Calculated properties

PBEsol + a Boltzmann size-effect model predicts that orthorhombic Ni₂Si (Pnma) (averaged over orientations, single crystal with fully diffuse surfaces) (remark: not checked against measurements; its bulk resistivity comes from a calculation that missed its lab check) has a thin-film resistivity at 295 K and 5 nm thickness of 29.0 micro-ohm cm, a thin-film resistivity at 295 K and 10 nm thickness of 23.2 micro-ohm cm, a thin-film resistivity at 295 K and 20 nm thickness of 20.2 micro-ohm cm and a thin-film resistivity at 295 K and 50 nm thickness of 18.5 micro-ohm cm.